| Crystal | Space group | System | Theory | Remark | Result | observed |
|---|---|---|---|---|---|---|
| tetragonal GaZr2Y | P4/mmm | - | r2SCAN+rVV10 | - | density 6.48 g/cm3; formation energy with respect to competing phases 177 meV/atom; cohesive energy Ec 5.07 eV/atom; D(EF) 0.85 per eV per atom | - |
| PtIn6Ge2O9 | Fm-3m | - | r2SCAN | - | density 7.56 g/cm3; formation energy with respect to competing phases -27 meV/atom; cohesive energy Ec 4.59 eV/atom | - |
| Ca3Zr2O7 | Cmc21 | - | r2SCAN+rVV10 | - | V/N 13.4 Å³ per atom | - |
| tetragonal Cd4TeSeS2(110) | I-42m | - | r2SCAN+rVV10 | - | γ_surf 0.47 J m⁻² | - |
| rhombohedral MnMg15Si8O32 | R-3m | - | r2SCAN0 | - | calculated bandgap energy 6.16 eV | - |
| antiperovskite Sr3SbN | Pm-3m | - | r2SCAN | - | magnetization M 0.00 μB/atom | - |
| orthorhombic Hf3CP | Cmcm | - | r2SCAN | - | magnetization M 0.00 μB/atom | - |
| orthorhombic Be2CdSe3 | Fdd2 | - | HSE06 | - | calculated bandgap energy 3.38 eV | - |
| tetragonal beryllium perrhenate | P-4m2 | spin polarization neglected | r2SCAN | - | calculated bandgap energy 4.60 eV | - |
| cubic PtPdNb6(211) | Pm-3 | - | r2SCAN | - | γ_surf 2.48 J m⁻² | - |
| rhombohedral Sc2SiSe | R-3m | neutral Se vacancy, Se-rich chemical potentials | r2SCAN+rVV10 | - | ΔEf 4.69 eV | - |
| orthorhombic gallium ferrite | - | - | r2SCAN+U | - | free energy of adsorption ΔG_ads of OH 0.19 eV; overpotential for water oxidation to O₂ 0.81 V; reaction Gibbs energy ΔG of the OH-to-O step 2.04 eV | - |
| PbTi2O5 | Pmmn | - | HSE06 | - | calculated bandgap energy 4.07 eV | - |
| HfMo31S64 | P-6m2 | - | r2SCAN+rVV10 | - | density 4.97 g/cm3; formation energy with respect to competing phases 17 meV/atom; cohesive energy Ec 5.06 eV/atom | - |
| orthorhombic AlZnON | Pmc21 | - | QSGW with the vertex | - | vertex-corrected QSGW band gap 4.58 eV; vertex-corrected QSGW direct band gap 5.02 eV | - |
| Heusler MnCo2Sb | Fm-3m | - | r2SCAN | - | formation energy from the elements -0.17 eV/atom | - |
| orthorhombic TaHfB3 | Cmcm | - | r2SCAN+rVV10 | - | magnetization M 0.00 μB/atom | - |
| B3 zinc oxide | - | - | r2SCAN | - | density 5.70 g/cm3; cohesive energy Ec 3.76 eV/atom | ZnO (P63mc): cohesive energy 3.78 eV per atom (printed per chemical bond, four bonds per atom pair); ZnO (wurtzite, P63mc): density 5.67 g/cm³ (300 K) |
| triclinic HZO | P-1 | P-on-Hf substitution | the study of a defect in HSE06 (with r2SCAN's lattice and size correction) | - | depth of the defect donor level from the conduction band edge (HSE06 hybrid functional) 2.58 eV; HSE06 defect acceptor level above the VBM 2.85 eV; deepest defect level from the nearest band edge (HSE06) 2.58 eV | - |
| cubic AlPtAc | P213 | - | r2SCAN | - | bulk modulus K 77 GPa | - |
| trigonal MgSr2BaSi2O8(01-11) | P-3m1 | - | r2SCAN | - | E_vac − E_VBM 3.85 eV | - |
| orthorhombic NiCoMg | Amm2 | - | r2SCAN | - | V/N 13.0 Å³ per atom | - |
| monoclinic CrSbSe4 | C2/m | - | r2SCAN+rVV10 | the magnetic order is undecided | largest site-resolved magnetic moment 2.81 Bohr magnetons; saturation magnetisation μ_0M_s 0.00 T; abs((N_↑ − N_↓)/(N_↑ + N_↓)) at EF 0.00 %; energy gain of the FM state over the most stable alternative spin configuration -1 meV per magnetic atom | - |
| monoclinic Sc12Bi11AsO48 | C2 | - | r2SCANh | - | formation energy from the elements -2.14 eV/atom | - |